* bare W(110), reaction [C6H6N]* + Hf(MeCp)2Me(OMe) → Me* + [C6H6N]Hf(MeCp)2(OMe)* (Hf(MeCp)2Me(OMe) = methoxo(methyl)bis(methylcyclopentadienyl)hafnium) at a full inhibitor layer of aniline (bound by aniline → C6H6N* + ½ H2; 2.7 per nm²), 1.48 nm² cell: r2SCAN+rVV10 (remark: an unconfirmed saddle) Bader net atomic charge of the reacting W at the saddle point 0.26 e, Bader net atomic charge of the reacting N at the saddle point -1.24 e, Bader net atomic charge of the reacting Hf at the saddle point 2.17 e, Bader net atomic charge of the reacting C at the saddle point -0.46 e